First-principles data

a single Pd adatom on monolayer h-BN
functional: GGA-PBEsol
remark: the same calculation in r2SCAN+rVV10 missed its lab check on barriers
activation energy for adatom hopping along the easiest direction: 0.230 eV

single Mo adatom on the Al_0.75Sn_0.25 top layer of Al(111)
functional: r2SCAN+rVV10
remark: not checked against measurements; a lower route may have been missed; the adatom is metastable, as it's lower once it enters or rearranges the surface; the adatom is partly embedded, or the surface buckles under it; the added element's arrangement is assumed
activation energy for adatom hopping along the easiest direction: 1.300 eV
exchange diffusion barrier with a surface atom: 0.496 eV

single aluminum adatom on platinum (111) subjected to 1.5% in-plane biaxial compression
functional: RPBE
remark: not checked against measurements
activation energy for adatom hopping along the easiest direction: 0.214 eV

single H atom adsorbed on Zr(0001)
functional: r2SCAN+rVV10
remark: this method missed its lab check on barriers; the slab's magnetism may be an artefact
activation energy for adatom hopping along the easiest direction: 0.312 eV

a single Co adatom on Cu(111) with Ta in a quarter of its top layer
functional: GGA-PBEsol
remark: not checked against measurements; the adatom is metastable, as it's lower once it enters or rearranges the surface; it may sink or react before it hops; functionals disagree on its spin; the added element's arrangement is assumed
activation energy for adatom hopping along the easiest direction: 0.334 eV
exchange diffusion barrier with a surface atom: 0.454 eV

a single Ni adatom on Mo(110) under 3% of biaxial compression
functional: GGA-PBEsol
remark: not checked against measurements
activation energy for adatom hopping along the easiest direction: 0.441 eV

single Y adatom on 1L-WS2
functional: HSE06//r2SCAN+rVV10
remark: the same calculation in r2SCAN+rVV10 missed its lab check on barriers
activation energy for adatom hopping along the easiest direction: 0.549 eV

single W adatom on a pseudomorphic two-layer Ag film on W(110)
functional: r2SCAN+rVV10
remark: not checked against measurements; a lower site may have been missed; the adatom is metastable, as it's lower once it enters or rearranges the surface; a lower route may have been missed; the added element's arrangement is assumed
activation energy for adatom hopping along the easiest direction: 0.332 eV
exchange diffusion barrier with a surface atom: 0.736 eV

single Cl atom adsorbed on Zn(0001)
functional: GGA-PBEsol
remark: the same calculation in r2SCAN+rVV10 missed its lab check on barriers
activation energy for adatom hopping along the easiest direction: 0.063 eV

single Au atom adsorbed on Ag(110)
functional: RPBE
remark: the same calculation in r2SCAN+rVV10 missed its lab check on barriers
activation energy for adatom hopping along the easiest direction: 0.307 eV
E_d (hopping, second easiest direction): 0.706 eV
exchange diffusion barrier with a surface atom: 0.242 eV

a single Mg adatom on Ta(100)
functional: RPBE
remark: the same calculation in r2SCAN+rVV10 missed its lab check on barriers
activation energy for adatom hopping along the easiest direction: 0.412 eV

single platinum adatom on ruthenium (0001) subjected to 3% in-plane biaxial compression
functional: GGA-PBEsol
remark: not checked against measurements
activation energy for adatom hopping along the easiest direction: 0.210 eV